Simulation summary

compound	symmetry	case	method	remark	result
WN	Pm-3m	point defect Ru_W	r2SCAN	-	Bader charge of Ru 0.65 e; magnetic moment of Ru 0.0 μB; relaxation volume -2.0 Å³; shortest Ru-N distance 2.05 Å
MoP	P-6m2	Ru migration by the interstitial mechanism	r2SCAN	-	Bader charge of Ru (at the transition state) -0.25 e; magnetic moment of Ru (at the transition state) 0.0 μB; relaxation volume (at the transition state) 23.9 Å³; shortest Ru-P distance (at the transition state) 2.16 Å; shortest Ru-Mo distance (at the transition state) 2.17 Å
adsorbate-free Rh(111)	-	Ru atom (in O3Ru; bonded to 3 O, and to Rh of the surface) of reacted RuO4 (split into O3Ru (on Rh) and O (on Rh)), θ = 1.01 nm⁻²	r²SCAN on r²SCAN+rVV10 geometries	other products may be lower	Bader charge of Ru (ground state) 1.44 e; Bader charge of Ru (with the core hole, counting its charge) 1.02 e; adsorbate's gain of Bader electrons with the core hole (which overstates the charge transfer) 1.13
Ru(0001) surface with a 1/4 ML p(2×2) oxygen adlayer in hcp hollow sites	-	surface Ru atom (bonded to 9 Ru, and to O and C of the adsorbate; 1.2 Å below the adsorbate-free surface's top heavy atom; one of 2 alike) beside reacted RuCpEt(CO)2 (split into C7H5O2Ru (on Ru) and C2H5 (on Ru)), θ = 0.99 nm⁻²	r²SCAN on r²SCAN+rVV10 geometries	other products may be lower	Bader charge of Ru (ground state) 0.19 e; Bader charge of Ru (with the core hole, counting its charge) -0.12 e; range of the initial-state Ru 3d5/2 shifts over the like atoms (highest less lowest) 0.06 eV
Ru atom occupying an Ir site in amorphous Ir45Ta55	-	site-averaged	r2SCAN	a learned potential made the glass	Bader charge of Ru -0.76 e; Bader volume of Ru 16.8 Å³; magnetic moment of Ru 0.0 μB; distance from Ru to its nearest atom 2.59 Å
pristine RuAl(110)	-	surface Ru atom (bonded to 6 Al and 4 Ru, and to O of the adsorbate; 0.1 Å above the adsorbate-free surface's top heavy atom) beside intact adsorbed N2O, θ = 1.00 nm⁻²	r²SCAN on r²SCAN+rVV10 geometries	at best metastable, as a reacted form is lower	Bader charge of Ru (ground state) -1.32 e; Bader charge of Ru (with the core hole, counting its charge) -1.25 e
an extra Ru atom in amorphous La2O3	-	charge -1, mean over cells' lowest sites	r2SCAN	a learned potential made the glass; charge or spin leaves the guest in some cells	Bader charge of Ru -0.34 e; net spin moment 1 μB
Ru atom inserted into amorphous Zr2Al2O7	-	charge state q = +2, lowest-energy site per supercell, averaged over supercells	r2SCAN	a learned potential made the glass	Bader charge of Ru 1.05 e; net spin moment 0 μB
Ru atom inserted into amorphous HfSiO4	-	charge state q = +2, lowest-energy site per supercell, averaged over supercells	r2SCAN	a learned potential made the glass	Bader charge of Ru 1.24 e; net spin moment 2.7 μB
Ru atom occupying an Ta site in amorphous TaC	-	site-averaged	r2SCAN	a learned potential made the glass	Bader charge of Ru 0.11 e; Bader volume of Ru 16.1 Å³; magnetic moment of Ru 0.0 μB; distance from Ru to its nearest atom 2.09 Å
hydroxylated m-ZrO2(-111) slab with 4.5 bridge-bonded OH per nm² of surface	-	Ru atom (bonded to 4 O, and to 2 O of the surface) of intact adsorbed RuO4, θ = 0.75 nm⁻²	r²SCAN on r²SCAN+rVV10 geometries	a bond of the surface opens; less sure, as electrons probably drifted into a level that the hole pulls down	Bader charge of Ru (with the core hole, counting its charge) 1.71 e; adsorbate's gain of Bader electrons with the core hole (which overstates the charge transfer) 0.77
W2C	P-31m	ruthenium hopping between interstitial positions	r2SCAN	-	Bader charge of Ru (in the lowest state) -0.39 e; magnetic moment of Ru (in the lowest state) 0.0 μB; relaxation volume (in the lowest state) 13.9 Å³; shortest Ru-C distance (in the lowest state) 2.15 Å; shortest Ru-W distance (in the lowest state) 2.47 Å
Ru atom occupying an W site in amorphous W39Si23N38	-	site-averaged	r2SCAN	a learned potential made the glass	Bader charge of Ru -0.17 e; Bader volume of Ru 16.7 Å³; magnetic moment of Ru 0.0 μB; distance from Ru to its nearest atom 2.06 Å
an extra Ru atom in organosilicate glass (SiCOH) with two methyl groups to three Si	-	charge +1, mean over cells	r2SCAN	the glass is a bond-switching model	Bader charge of Ru (at the start of migration) 0.78 e; net spin moment (at the start of migration) 3 μB; distance from Ru to its nearest atom (at the start of migration) 2.24 Å; strain energy of the glass (at the start of migration) 0.46 eV
Ru atom inserted into amorphous Ga2O3	-	defect charge +3, ensemble average over cells	r2SCAN	a learned potential made the glass	Bader charge of Ru (at the start of migration) 1.50 e; net spin moment (at the start of migration) 1 μB; distance from Ru to its nearest atom (at the start of migration) 1.96 Å; strain energy of the glass (at the start of migration) 5.22 eV
single Ru atom on suspended pristine single-layer h-BN, 4% biaxial tension applied	-	adatom at its binding site	r²SCAN+rVV10	-	Bader charge of Ru 0.26 e; Hirshfeld moment of Ru 1.85 μB; net spin moment 2 μB; shortest Ru-B distance 2.27 Å; shortest Ru-N distance 2.34 Å
Ru single atom + V_Se(top) + V_Se(bottom), nearest pair, in free-standing 1T-PtSe2 monolayer	-	adatom at its binding site	r²SCAN+rVV10	-	Bader charge of Ru 0.44 e; Hirshfeld moment of Ru 1.95 μB; net spin moment 2 μB; shortest Ru-Pt distance 2.50 Å
Ru atom inserted into amorphous Zn2SiO4	-	defect charge +2, ensemble average over cells	r2SCAN	a learned potential made the glass	Bader charge of Ru (at the transition state of migration) 1.07 e; net spin moment (at the transition state of migration) 2 μB; distance from Ru to its nearest atom (at the transition state of migration) 1.98 Å; strain energy of the glass (at the transition state of migration) 3.47 eV
one Ru atom on free-standing monolayer 1H-MoS2 with one Mo vacancy	-	where it lands	r²SCAN+rVV10	-	Bader charge of Ru 0.58 e; Hirshfeld moment of Ru 0.17 μB; net spin moment 2 μB; shortest Ru-S distance 2.15 Å
an extra Ru atom in amorphous Al3O3N	-	charge +1, mean over cells	r2SCAN	a learned potential made the glass; an electronic state is unsure	Bader charge of Ru (at the transition state of migration) 0.21 e; net spin moment (at the transition state of migration) 2 μB; distance from Ru to its nearest atom (at the transition state of migration) 1.98 Å; strain energy of the glass (at the transition state of migration) 3.05 eV
MoN	Pnma	ruthenium hopping between interstitial positions, setting with b shortest and a longest	r2SCAN	-	Bader charge of Ru (in the lowest state) 0.33 e; magnetic moment of Ru (in the lowest state) 0.0 μB; relaxation volume (in the lowest state) 20.2 Å³; shortest Ru-N distance (in the lowest state) 1.90 Å; shortest Ru-Mo distance (in the lowest state) 2.44 Å
MoC	P-6m2	Ru migration by the interstitial mechanism	r2SCAN	-	Bader charge of Ru (at the transition state) -0.24 e; magnetic moment of Ru (at the transition state) 0.0 μB; relaxation volume (at the transition state) 22.2 Å³; shortest Ru-C distance (at the transition state) 1.94 Å; shortest Ru-Mo distance (at the transition state) 2.29 Å
excess Ru atom dissolved in fluorosilicate glass (SiOF) at 7% F	-	charge state q = -1, lowest-energy site per supercell, averaged over supercells	r2SCAN	the glass is a bond-switching model	Bader charge of Ru -0.30 e; net spin moment 1 μB
TiSi2	Fddd	ruthenium hopping between interstitial positions, cell setting with a < b < c	r2SCAN	-	Bader charge of Ru (in the lowest state) -2.10 e; magnetic moment of Ru (in the lowest state) 0.0 μB; relaxation volume (in the lowest state) 25.5 Å³; shortest Ru-Si distance (in the lowest state) 2.20 Å; shortest Ru-Ti distance (in the lowest state) 2.55 Å
bare Ir(111)	-	Ru atom (bonded to 6 C, and to 3 Ir of the surface) of intact adsorbed RuCp2, coverage 0.98 per nm²	r²SCAN on r²SCAN+rVV10 geometries	partly dissociated, with a bond stretched by over 18%; at best metastable, as a reacted form is lower	Bader charge of Ru (ground state) 0.57 e; Bader charge of Ru (with the core hole, counting its charge) 0.19 e; adsorbate's gain of Bader electrons with the core hole (which overstates the charge transfer) 1.09
Ru atom inserted into amorphous WN	-	starting positions at the largest voids, after relaxation, mean over sites	r2SCAN	a learned potential made the glass	Bader charge of Ru (at rest) 0.27 e; Bader volume of Ru (at rest) 14.7 Å³; magnetic moment of Ru (at rest) 0.0 μB; distance from Ru to its nearest atom (at rest) 2.03 Å
Si(100)-(2×1), with one H on each dimer atom	-	Ru atom (in O3Ru; bonded to 3 O, and to 2 Si of the surface) of reacted RuO4 (split into O2Ru (on Si) and 2 × O (on Si)), coverage 0.85 per nm²	r²SCAN on r²SCAN+rVV10 geometries	other products may be lower	Bader charge of Ru (ground state) 0.17 e
TaN	P-6m2	ruthenium hopping between interstitial positions	r2SCAN	-	Bader charge of Ru (in the lowest state) -0.63 e; magnetic moment of Ru (in the lowest state) 0.0 μB; relaxation volume (in the lowest state) 23.3 Å³; shortest Ru-N distance (in the lowest state) 1.92 Å; shortest Ru-Ta distance (in the lowest state) 2.30 Å
Ru atom occupying an Ni site in amorphous Ni55W45	-	site-averaged	r2SCAN	a learned potential made the glass	Bader charge of Ru -0.55 e; Bader volume of Ru 14.9 Å³; magnetic moment of Ru 0.0 μB; distance from Ru to its nearest atom 2.42 Å